compound & space group & theory & remark & result \\
\hline
CsKRb2Mg4As4 & I4mm & r²SCAN & - & hole mass (harmonic mean over directions) 0.683 m_e \\
GaAl2As2Bi & I-4m2 & HLE17 & - & hole mass (harmonic mean over directions) 0.080 m_e \\
SrPb4Se5 & Immm & GAM & - & hole mass (harmonic mean over directions) 0.273 m_e \\
InGaSSe & P63mc & r2SCAN+D3(BJ) & - & hole mass (harmonic mean over directions) 0.360 m_e \\
CrAlS3 & Cmc21 & r²SCAN & - & hole mass (harmonic mean over directions) 5.142 m_e; largest spin moment on one atom 2.894 μB \\
Cd6S4SeTe & P3m1 & r²SCAN & doubtful: the gap is so narrow that the bands may be inverted & hole mass (harmonic mean over directions) 0.281 m_e \\
Mg3BN3 & P4/mmm & MS0 & doubtful & hole mass (harmonic mean over directions) 0.837 m_e \\
Rb2CaCl4 & I4/mmm & v2-sregTM & - & hole mass (harmonic mean over directions) 2.663 m_e \\
AuGaS2 & R-3m & r²SCAN & - & hole mass (harmonic mean over directions) 0.551 m_e \\
Mg2AgInSe4 & I-42m & r2SCAN+D3(BJ) & - & hole mass (harmonic mean over directions) 0.445 m_e \\
BaSrI2Cl2 & R3m & rev-vdW-DF2 & - & hole mass (harmonic mean over directions) 1.048 m_e; highest zone-centre vibration of the computed cell 148.1 cm⁻¹ \\
Cs2Mg2PAs & P4mm & HSE & doubtful & hole mass (harmonic mean over directions) 0.760 m_e \\
Pb2Zn2S3Te & Pm & DFT-LDA & - & hole mass (harmonic mean over directions) 0.859 m_e \\
PdPtAgS3 & C2/m & r²SCAN & - & hole mass (harmonic mean over directions) 0.641 m_e; highest zone-centre vibration of the computed cell 352.5 cm⁻¹; energy of mixing from Pd2AgS3 and Pt2AgS3 in the P-3m1 structure -6.722 meV/atom \\
KGe2H3O5 & P1 & r2SCAN+D3(BJ) & doubtful & hole mass (harmonic mean over directions) 2.771 m_e \\
Be4Te3S & Pm & DFT-LDA & - & hole mass (harmonic mean over directions) 0.337 m_e \\